Calculated properties

| Compound | Symmetry | System | Method | Remark | Result | measured |
|---|---|---|---|---|---|---|
| rhombohedral Li2GeWO6 | R3, No. 146 | - | r²SCAN | - | rigidity modulus 47 GPa; Young's modulus of elasticity 122 GPa | - |
| BaAuP | P63/mmc | - | PBE | - | crystallographic density Dx 7.73 g/cm³; energy above the convex hull of competing phases -115 meV atom⁻¹; E_coh 3.73 eV atom⁻¹; density of states at the Fermi level 0.10 per eV per atom | - |
| Co2O3 | Immm | no spin | r2SCAN+U | - | crystallographic density Dx 6.12 g/cm³ | Co2O3 (hexagonal): density = 5.18 g/cm³ |
| monoclinic SrTeO2F4 | P2_1/m, No. 11 | - | r²SCAN | - | crystallographic density Dx 4.00 g/cm³; energy above the convex hull of competing phases 76 meV atom⁻¹; E_coh 4.12 eV atom⁻¹ | - |
| rhombohedral LiMn2AlO6 | R3, No. 146 | - | r2SCAN+U | - | net magnetic moment μ 0.60 Bohr magnetons per atom | - |
| perovskite LaErO3 | - | - | PBE | 4f moments left out | net magnetic moment μ 0.00 Bohr magnetons per atom | - |
| trigonal Mn5Cl8 | P-3m1, No. 164 | - | r2SCAN+U+rVV10 | - | formation enthalpy -1.43 eV atom⁻¹ | - |
| monoclinic IrI2Cl | C2/m, No. 12 | - | r2SCAN+rVV10 | - | crystallographic density Dx 6.68 g/cm³; energy above the convex hull of competing phases 18 meV atom⁻¹; E_coh 3.32 eV atom⁻¹ | - |
| orthorhombic Ba5I8Cl2 | Immm, No. 71 | - | PBE | - | crystallographic density Dx 3.55 g/cm³; energy above the convex hull of competing phases 39 meV atom⁻¹; E_coh 3.48 eV atom⁻¹ | - |
| tetragonal Ti4VSi2B | I4/mcm, No. 140 | - | r²SCAN | - | net magnetic moment μ 0.00 Bohr magnetons per atom | - |
| tetragonal LiRhHg | I4mm, No. 107 | - | r²SCAN | - | volume 15.4 Å3/atom | - |
| monoclinic Hg2Mn3O8 | C2/m, No. 12 | - | r2SCAN+U | - | computed electronic band gap 1.59 eV | - |
| K2IrO3 | Immm | - | r²SCAN | the magnetic order is undecided | maximum local magnetic moment 0.64 μB; spontaneous magnetization 0.00 T; magnitude of the spin polarisation of the Fermi-level density of states 0.0 %; energy change from FM to the most stable non-FM ordering -3 meV per magnetic atom | - |
| tetragonal BaMnBeAs2 | I-4m2, No. 119 | - | r²SCAN | - | maximum local magnetic moment 3.77 μB; spontaneous magnetization 0.00 T; energy change from FM to the most stable non-FM ordering -278 meV per magnetic atom | - |
| triclinic Ga4SeS5 | P1, No. 1 | - | DD-RSH-CAM with spin-orbit coupling | - | computed Eg^dir − Eg (DD-RSH-CAM) 0.00 eV | - |
| orthorhombic Li5CuSbAs | Pmma, No. 51 | - | r2SCAN+rVV10 | - | crystallographic density Dx 3.63 g/cm³; energy above the convex hull of competing phases 37 meV atom⁻¹; E_coh 2.88 eV atom⁻¹ | - |